Formula  Space group  Method  Result
Gd5O4(SeO3)2Br3  C2/m  r²SCAN  root mean square displacement (RMSD) of Br along the crystallographic a axis at 298 K 0.151 Å; √⟨u_b²⟩ of Br at 298 K 0.142 Å; rms vibrational amplitude of bromine in the c direction at 298 K 0.103 Å; root mean square displacement (RMSD) of O along the crystallographic a axis at 298 K 0.098 Å; √⟨u_b²⟩ of O at 298 K 0.124 Å; rms vibrational amplitude of oxygen in the c direction at 298 K 0.124 Å
rhombohedral ScAl(BO3)2  R-3  r²SCAN  rms vibrational amplitude of scandium in the c direction at 298 K 0.061 Å; root mean square atomic displacement (Sc, ⊥ c, 298 K) 0.065 Å; rms vibrational amplitude of aluminum in the c direction at 298 K 0.062 Å; root mean square atomic displacement (Al, ⊥ c, 298 K) 0.057 Å; rms vibrational amplitude of boron in the c direction at 298 K 0.070 Å; root mean square atomic displacement (B, ⊥ c, 298 K) 0.059 Å